DFT results

AgIn(SeO₄)₂ (#12), free holes | r²SCAN + spin-orbit coupling (remark: The undoped crystal's own electrons and holes change the coefficient by 10 μV/K or more up to 10¹⁸ per cm³ at 900 K, and the second set's often at heavier doping and lower temperature too. Those values hang on the gap, and on giving electrons and holes the same relaxation time. r2SCAN usually makes a gap too narrow. HSE06 gives these bands a gap of 2.76 eV; The holes are so heavy that they may hop rather than move in bands, which the calculation assumes) | S at carrier concentration 1e+18 cm⁻³ and T = 600 K: 794 μV K⁻¹ | S at carrier concentration 1e+19 cm⁻³ and T = 600 K: 596 μV K⁻¹ | S at carrier concentration 1e+20 cm⁻³ and T = 600 K: 397 μV K⁻¹ | S at carrier concentration 1e+21 cm⁻³ and T = 600 K: 195 μV K⁻¹
HfVO₄F (#12), electron carriers | HSE06 + spin-orbit coupling | S at carrier concentration 1e+18 cm⁻³ and T = 600 K: -650 μV K⁻¹ | S at carrier concentration 1e+19 cm⁻³ and T = 600 K: -452 μV K⁻¹ | S at carrier concentration 1e+20 cm⁻³ and T = 600 K: -259 μV K⁻¹ | S at carrier concentration 1e+21 cm⁻³ and T = 600 K: -92 μV K⁻¹
cubic double perovskite Sr₂GaSbO₆, free holes | r²SCAN + spin-orbit coupling | S at carrier concentration 1e+18 cm⁻³ and T = 600 K: 796 μV K⁻¹ | S at carrier concentration 1e+19 cm⁻³ and T = 600 K: 598 μV K⁻¹ | S at carrier concentration 1e+20 cm⁻³ and T = 600 K: 400 μV K⁻¹ | S at carrier concentration 1e+21 cm⁻³ and T = 600 K: 207 μV K⁻¹
lanthanum fluoride selenide (#194), free holes | HSE06 + spin-orbit coupling | S at carrier concentration 1e+18 cm⁻³ and T = 600 K: 608 μV K⁻¹ | S at carrier concentration 1e+19 cm⁻³ and T = 600 K: 411 μV K⁻¹ | S at carrier concentration 1e+20 cm⁻³ and T = 600 K: 224 μV K⁻¹ | S at carrier concentration 1e+21 cm⁻³ and T = 600 K: 81 μV K⁻¹
ScInSe₃ (#36), free holes | HSE06 + spin-orbit coupling | S at carrier concentration 1e+18 cm⁻³ and T = 600 K: 555 μV K⁻¹ | S at carrier concentration 1e+19 cm⁻³ and T = 600 K: 358 μV K⁻¹ | S at carrier concentration 1e+20 cm⁻³ and T = 600 K: 176 μV K⁻¹ | S at carrier concentration 1e+21 cm⁻³ and T = 600 K: 63 μV K⁻¹
Ca₂AsI (#166), electron carriers | HSE06 + spin-orbit coupling | S at carrier concentration 1e+18 cm⁻³ and T = 600 K: -587 μV K⁻¹ | S at carrier concentration 1e+19 cm⁻³ and T = 600 K: -390 μV K⁻¹ | S at carrier concentration 1e+20 cm⁻³ and T = 600 K: -201 μV K⁻¹ | S at carrier concentration 1e+21 cm⁻³ and T = 600 K: -64 μV K⁻¹
Li₄SrP₂ (#166), electron carriers | HSE06 + spin-orbit coupling | S at carrier concentration 1e+18 cm⁻³ and T = 600 K: -613 μV K⁻¹ | S at carrier concentration 1e+19 cm⁻³ and T = 600 K: -415 μV K⁻¹ | S at carrier concentration 1e+20 cm⁻³ and T = 600 K: -225 μV K⁻¹ | S at carrier concentration 1e+21 cm⁻³ and T = 600 K: -81 μV K⁻¹
BaLaCuS3 (Pnma), electrons | r²SCAN + spin-orbit coupling | S at carrier concentration 1e+18 cm⁻³ and T = 600 K: -576 μV K⁻¹ | S at carrier concentration 1e+19 cm⁻³ and T = 600 K: -379 μV K⁻¹ | S at carrier concentration 1e+20 cm⁻³ and T = 600 K: -187 μV K⁻¹ | S at carrier concentration 1e+21 cm⁻³ and T = 600 K: -42 μV K⁻¹
TlLuS₂ (#166), electron carriers | HSE06 + spin-orbit coupling | S at carrier concentration 1e+18 cm⁻³ and T = 600 K: -646 μV K⁻¹ | S at carrier concentration 1e+19 cm⁻³ and T = 600 K: -448 μV K⁻¹ | S at carrier concentration 1e+20 cm⁻³ and T = 600 K: -254 μV K⁻¹ | S at carrier concentration 1e+21 cm⁻³ and T = 600 K: -91 μV K⁻¹
potassium auride oxide (#221), electron carriers | HSE06 + spin-orbit coupling | S at carrier concentration 1e+18 cm⁻³ and T = 600 K: -575 μV K⁻¹ | S at carrier concentration 1e+19 cm⁻³ and T = 600 K: -378 μV K⁻¹ | S at carrier concentration 1e+20 cm⁻³ and T = 600 K: -191 μV K⁻¹ | S at carrier concentration 1e+21 cm⁻³ and T = 600 K: -61 μV K⁻¹
BaSc₂F₈ (#12), free holes | HSE06 + spin-orbit coupling (remark: The holes are so heavy that they may hop rather than move in bands, which the calculation assumes) | S at carrier concentration 1e+18 cm⁻³ and T = 600 K: 836 μV K⁻¹ | S at carrier concentration 1e+19 cm⁻³ and T = 600 K: 638 μV K⁻¹ | S at carrier concentration 1e+20 cm⁻³ and T = 600 K: 439 μV K⁻¹ | S at carrier concentration 1e+21 cm⁻³ and T = 600 K: 236 μV K⁻¹
boron nitride (#187), free holes | r²SCAN + spin-orbit coupling | S at carrier concentration 1e+18 cm⁻³ and T = 600 K: 778 μV K⁻¹ | S at carrier concentration 1e+19 cm⁻³ and T = 600 K: 579 μV K⁻¹ | S at carrier concentration 1e+20 cm⁻³ and T = 600 K: 381 μV K⁻¹ | S at carrier concentration 1e+21 cm⁻³ and T = 600 K: 182 μV K⁻¹
C₂H₃CuN₄ (#14), free holes | r²SCAN + spin-orbit coupling | S at carrier concentration 1e+18 cm⁻³ and T = 600 K: 761 μV K⁻¹ | S at carrier concentration 1e+19 cm⁻³ and T = 600 K: 562 μV K⁻¹ | S at carrier concentration 1e+20 cm⁻³ and T = 600 K: 364 μV K⁻¹ | S at carrier concentration 1e+21 cm⁻³ and T = 600 K: 161 μV K⁻¹
Sr₄RhTaO₈ (#65), free holes | r²SCAN + spin-orbit coupling | S at carrier concentration 1e+18 cm⁻³ and T = 600 K: 739 μV K⁻¹ | S at carrier concentration 1e+19 cm⁻³ and T = 600 K: 541 μV K⁻¹ | S at carrier concentration 1e+20 cm⁻³ and T = 600 K: 343 μV K⁻¹ | S at carrier concentration 1e+21 cm⁻³ and T = 600 K: 150 μV K⁻¹
terbium oxyhydroxide (#11), electron carriers | r²SCAN + spin-orbit coupling | S at carrier concentration 1e+18 cm⁻³ and T = 600 K: -487 μV K⁻¹ | S at carrier concentration 1e+19 cm⁻³ and T = 600 K: -292 μV K⁻¹ | S at carrier concentration 1e+20 cm⁻³ and T = 600 K: -121 μV K⁻¹ | S at carrier concentration 1e+21 cm⁻³ and T = 600 K: -67 μV K⁻¹
barium metavanadate (#162), free holes | r²SCAN + spin-orbit coupling | S at carrier concentration 1e+18 cm⁻³ and T = 600 K: 627 μV K⁻¹ | S at carrier concentration 1e+19 cm⁻³ and T = 600 K: 430 μV K⁻¹ | S at carrier concentration 1e+20 cm⁻³ and T = 600 K: 245 μV K⁻¹ | S at carrier concentration 1e+21 cm⁻³ and T = 600 K: 129 μV K⁻¹